Si0.5Ge0.5(100)-(2×1), with one H on each dimer atom, etch step (*Ge)2(*GeH)SiF + HF(g) + H2O(g) → (*Ge)(*GeH)SiF2 + *GeH + H2O(g) (HF breaking the Si-Ge back bond, with H2O as the proton's relay), at the Si that starts bonded to F at 1.61, Ge at 2.38, Ge at 2.39 and Ge at 2.45 Å, whose 2.39 Å bond breaks, 1.22 nm² cell by RPBE//r²SCAN+rVV10 (remark: r2SCAN+rVV10 missed its lab check on barriers; a higher saddle may lie on the way; one random arrangement of the alloy; the saddle covers only a later part of the step) -> energy barrier from the adsorbed reactants to the transition state 1.07 eV, barrier height relative to the separated reactants 1.00 eV
hydroxyl-terminated α-Al2O3(0001), 15.3 bridging OH per nm², reaction O-H* + Cu(dmap)2 → O-Cu(dmap)* + Hdmap (first ligand exchange; dmap = 1-dimethylamino-2-propoxo), 1.37 nm² surface cell by ωB97M-V//r²SCAN+rVV10 (remark: r2SCAN+rVV10 missed its lab check on barriers; a higher saddle may lie on the way) -> activation barrier from the adsorbed state 1.13 eV, transition state energy with respect to the isolated reactants -0.69 eV, Ea,rev (from adsorbed products) 0.13 eV, max(Ej − Ei) over all states i and later states j of the reaction path, including the desorbed state 1.89 eV
hydrogen-terminated 4H-SiC(0001) with one Si-H bond per top-layer Si atom, etch step (*C)3Si• + CH3Cl(g) → (*C)3SiCl + CH3(g) (the dangling bond taking Cl from CH3Cl), 0.98 nm² surface cell by rev-vdW-DF2//r²SCAN+rVV10 (remark: r2SCAN+rVV10 missed its lab check on barriers; on the hexagonally stacked one of this polytype's two terraces; semilocal DFT tends to lower or remove radicals' barriers) -> energy barrier from the adsorbed reactants to the transition state 0.06 eV, barrier height relative to the separated reactants -0.15 eV, Ea,rev (from adsorbed products) 0.89 eV, max(E_later − E_earlier) over all pairs of states on the reaction pathway, desorption included 0.10 eV
bare (110) facet of InP, etch step *InBr + Br2(g) → *InBr-Br + Br (on 1 P), where Br is shared with In (Br2 splitting its Br-Br bond; once the site has reacted with 1 Br2), 1.47 nm² surface cell by RPBE//r²SCAN+rVV10 (remark: not checked against measurements; a higher saddle may lie on the way; a lower path may exist; the saddle covers only a later part of the step) -> activation barrier from the start of the path 0.68 eV, TS energy relative to separated reactants -0.85 eV
ZrF4 (β polymorph), (-111) surface, ligand transfer F* + AlH(CH3)2 → H* + AlF(CH3)2, which hands H to a top Zr atom (originally bonded to 6 F), 1.80 nm² surface cell by ωB97M-V//r²SCAN+rVV10 (remark: r2SCAN+rVV10 missed its lab check on barriers; a higher saddle may lie on the way; a lower path may exist) -> intrinsic activation energy (relative to the adsorbed reactant) 0.57 eV, TS energy relative to separated reactants -0.95 eV, reverse activation barrier relative to the adsorbed products 0.27 eV, largest cumulative energy rise from any state to a later one on the reaction and desorption pathway 2.01 eV
adsorbate-free monoclinic ZrO2(001), etch step CF4(g) → CF3 (on 1 O and 1 Zr) + F (on 2 Zr) (CF4 breaking its C-F bond), 1.07 nm² surface cell by HSE06-D3(BJ)//r²SCAN+rVV10 (remark: not checked against measurements; the surface is metastable, as it has a lower form) -> energy barrier from the adsorbed reactants to the transition state 1.90 eV, barrier height relative to the separated reactants 1.65 eV, reverse barrier 4.67 eV, overall reaction barrier, taken as the greatest climb from any state to one after it 1.90 eV
β-Si3N4(0001) with 6.0 F and 6.0 NH per nm², ligand transfer F* + SiCl3(CH3) → Cl* + SiFCl2(CH3), which hands Cl to a top Si atom (originally bonded to 3 N and 1 F), 1.50 nm² cell by r²SCAN+rVV10 (remark: this method missed its lab check on barriers) -> intrinsic activation energy (relative to the adsorbed reactant) 2.33 eV, TS energy relative to separated reactants 1.91 eV, reverse activation barrier relative to the adsorbed products 2.25 eV, largest cumulative energy rise from any state to a later one on the reaction and desorption pathway 2.33 eV
ZnF2 (110), ligand transfer F* + GeCl4 → Cl* + GeFCl3, which hands Cl to a top Zn atom (originally bonded to 5 F), 1.65 nm² surface cell by RPBE//r²SCAN+rVV10 (remark: r2SCAN+rVV10 missed its lab check on barriers) -> intrinsic activation energy (relative to the adsorbed reactant) 0.57 eV, TS energy relative to separated reactants 0.92 eV, reverse activation barrier relative to the adsorbed products 0.16 eV